DFT results

When Ni3FeMo6N2 (space group P21, No. 4) (gap: HSE06) is calculated with an index that was given by hand (remark: with an index that was given by hand), the mask ΔBF between two pitches is 5.4 nm, the film thickness required to reach an optical density of 3 at 193 nm is 48 nm, the dense-line contrast of the mask is 96.2 %, the index of refraction of the film at 193 nm is 2.20 and the k_film(193 nm) is 2.18. When spinel Sn3N4 (space group Fd-3m) (gap: HSE06) is calculated with Meep, on r2SCAN+rVV10 with the gap of HSE06, the mask ΔBF between two pitches is 14.3 nm and the dense-line contrast of the mask is 99.7 %. When niobium(IV) telluride (space group P-6m2, No. 187) (gap: HSE06) is calculated with Meep, on r2SCAN+rVV10, the mask ΔBF between two pitches is 9.8 nm and the dense-line contrast of the mask is 94.5 %. When double perovskite OsFeCa2O6 (gap: HSE06) is calculated with an index that was given by hand (remark: with an index that was given by hand), the mask ΔBF between two pitches is 19.1 nm, the film thickness required to reach an optical density of 3 at 193 nm is 108 nm, the dense-line contrast of the mask is 100 % and the index of refraction of the film at 193 nm is 4.20. We ran Meep, on r2SCAN on NiFeAs4 (space group P2/m, No. 10) (gap: HSE06) and found that its mask ΔBF between two pitches is 11.7 nm and its dense-line contrast of the mask is 92.0 %. We ran Meep, on r2SCAN on Mg2Ag6In (space group P42/mnm) (gap: HSE06) and found that its mask ΔBF between two pitches is 15.8 nm and its dense-line contrast of the mask is 95.4 %. We ran an index that was given by hand on ZrLa3Sb5 (space group P63/mcm, No. 193) (gap: HSE06) (remark: with an index that was given by hand) and found that its mask ΔBF between two pitches is 11.2 nm, its film thickness required to reach an optical density of 3 at 193 nm is 70 nm, its dense-line contrast of the mask is 94.8 %, its index of refraction of the film at 193 nm is 1.18 and its k_film(193 nm) is 1.60. We ran Meep, on PBEsol on Sn3La7N2 (space group Cmmm, No. 65) (gap: HSE06) and found that its mask ΔBF between two pitches is 14.0 nm and its dense-line contrast of the mask is 93.5 %. We ran an index that was given by hand on Pd2NdO4 (space group I41/a, No. 88) (gap: HSE06) (remark: with an index that was given by hand) and found that its mask ΔBF between two pitches is 6.5 nm, its film thickness required to reach an optical density of 3 at 193 nm is 78 nm, its dense-line contrast of the mask is 99.4 %, its index of refraction of the film at 193 nm is 1.98 and its k_film(193 nm) is 1.35. We ran an index that was given by hand on OsRb2O5 (space group I4mm, No. 107) (gap: HSE06) (remark: with an index that was given by hand) and found that its mask ΔBF between two pitches is 11.0 nm, its film thickness required to reach an optical density of 3 at 193 nm is 88 nm, its dense-line contrast of the mask is 100 % and its index of refraction of the film at 193 nm is 3.70. When CaGdPd2As2 (space group P63/mmc) (gap: HSE06) is calculated with an index that was given by hand (remark: with an index that was given by hand), the mask ΔBF between two pitches is 10.2 nm, the film thickness required to reach an optical density of 3 at 193 nm is 70 nm, the dense-line contrast of the mask is 95.0 % and the index of refraction of the film at 193 nm is 1.25. When IrTi3O (space group Cmcm, No. 63) (gap: HSE06) is calculated with an index that was given by hand (remark: with an index that was given by hand), the mask ΔBF between two pitches is 10.2 nm, the film thickness required to reach an optical density of 3 at 193 nm is 55 nm, the dense-line contrast of the mask is 93.8 %, the index of refraction of the film at 193 nm is 1.32 and the k_film(193 nm) is 1.99. When LaAg2Si2 (space group I4/mmm) (gap: HSE06) is calculated with Meep, on r2SCAN, the mask ΔBF between two pitches is 8.6 nm and the dense-line contrast of the mask is 93.4 %. We ran an index that was given by hand on CaTiAs2 (space group R-3m) (gap: HSE06) (remark: with an index that was given by hand) and found that its mask ΔBF between two pitches is 8.8 nm, its film thickness required to reach an optical density of 3 at 193 nm is 58 nm, its dense-line contrast of the mask is 94.5 %, its index of refraction of the film at 193 nm is 1.45 and its k_film(193 nm) is 1.90. When Sn4Ni3U3 (space group I-43d, No. 220) (gap: HSE06) is calculated with Meep, on r2SCAN, the mask ΔBF between two pitches is 8.7 nm and the dense-line contrast of the mask is 93.5 %. When Au5Ag3 (space group Cmmm, No. 65) (gap: HSE06) is calculated with Meep, on r2SCAN, the mask ΔBF between two pitches is 8.0 nm and the dense-line contrast of the mask is 97.7 %. When BiTl2Ca (space group P4/mmm, No. 123) (gap: HSE06) is calculated with Meep, on r2SCAN+rVV10, the mask ΔBF between two pitches is 16.4 nm and the dense-line contrast of the mask is 93.1 %. When dicalcium cuprate (space group Immm, No. 71) (gap: HSE06) is calculated with an index that was given by hand (remark: with an index that was given by hand), the mask ΔBF between two pitches is 16.5 nm, the film thickness required to reach an optical density of 3 at 193 nm is 181 nm, the dense-line contrast of the mask is 99.9 %, the index of refraction of the film at 193 nm is 2.00 and the k_film(193 nm) is 0.58. We ran Meep, on PBEsol on VTiN2 (space group R-3m, No. 166) (gap: HSE06) and found that its mask ΔBF between two pitches is 5.2 nm and its dense-line contrast of the mask is 96.7 %. We ran Meep, on r2SCAN on pyrite-type SiP2 (space group Pa-3) (gap: HSE06) and found that its mask ΔBF between two pitches is 11.0 nm and its dense-line contrast of the mask is 90.7 %. We ran Meep, on r2SCAN+rVV10 with the gap of HSE06 on Au3Y3Sb4 (space group I-43d, No. 220) (gap: HSE06) and found that its mask ΔBF between two pitches is 9.8 nm and its dense-line contrast of the mask is 94.4 %. We ran Meep, on r2SCAN on zirconium digermanide (space group Cmcm, No. 63) (gap: HSE06) and found that its mask ΔBF between two pitches is 11.1 nm and its dense-line contrast of the mask is 91.2 %. When Sc2SbTe (space group P63/mmc) (gap: HSE06) is calculated with Meep, on r2SCAN, the mask ΔBF between two pitches is 7.0 nm and the dense-line contrast of the mask is 95.3 %. We ran Meep, on r2SCAN+U with the gap of HSE06 on BaMnTeO6 (space group P312) (gap: HSE06) and found that its mask ΔBF between two pitches is 14.8 nm and its dense-line contrast of the mask is 100 %. When BiZnAs (space group P1, No. 1) (gap: HSE06) is calculated with Meep, on r2SCAN, the mask ΔBF between two pitches is 14.7 nm and the dense-line contrast of the mask is 92.6 %. When TaRu2 (space group Pnma) (gap: HSE06) is calculated with Meep, on r2SCAN+rVV10, the mask ΔBF between two pitches is 11.1 nm and the dense-line contrast of the mask is 90.9 %. We ran Meep, on PBEsol on ThSmN2 (space group R-3m, No. 166) (gap: HSE06) and found that its mask ΔBF between two pitches is 6.7 nm and its dense-line contrast of the mask is 98.8 %. When SnSc4S2 (space group Cmcm, No. 63) (gap: HSE06) is calculated with Meep, on r2SCAN, the mask ΔBF between two pitches is 7.8 nm and the dense-line contrast of the mask is 95.5 %. When L21 InZrPd2 (gap: HSE06) is calculated with Meep, on r2SCAN, the mask ΔBF between two pitches is 11.7 nm and the dense-line contrast of the mask is 92.2 %. When Ba2GdNbO6 (space group I4/m) (gap: HSE06) is calculated with an index that was given by hand (remark: with an index that was given by hand), the mask ΔBF between two pitches is 10.5 nm, the film thickness required to reach an optical density of 3 at 193 nm is 78 nm, the dense-line contrast of the mask is 99.9 %, the index of refraction of the film at 193 nm is 4.10 and the k_film(193 nm) is 1.23. When TaRuO4 (space group C2/m, No. 12) (gap: HSE06) is calculated with Meep, on r2SCAN, the mask ΔBF between two pitches is 9.6 nm and the dense-line contrast of the mask is 99.8 %. We ran Meep, on r2SCAN+U with the gap of HSE06 on CuCr2O4 (space group I41/amd) (gap: HSE06) and found that its mask ΔBF between two pitches is 15.7 nm and its dense-line contrast of the mask is 99.5 %.